Task: estimate the transition-state theory on optB88-vdW//r²SCAN+rVV10 result for the reaction C-H* + RuO4 → C-(RuO4·H)* at a full inhibitor layer of pivalic acid (bound by tBuCOOH + OH* → C5H9O2* + H2O; 0.7 per nm²) on methyl-terminated amorphous SiO2 with residual OH (2.8 Si-CH3 and 1.4 OH per nm²), a model of SiOCH (10 Pa gas pressure, 1.45 nm² cell) (remark: not checked against measurements; one patch of a glass that a learned potential made; the slab may have a lower form; with estimated vibrations).
Answer: log10 of the rate constant of the reaction from the adsorbed state in s⁻¹ (250 °C) -2.1